Calculated properties

We ran r2SCAN meta-GGA on thortveitite-type Co2As2O7 (under an applied pressure of 15 GPa) (remark: doubtful: the cells may be in different spin or electronic states, so their differences needn't come from the stated change) and found that its calculated band-gap energy is 1.11 eV.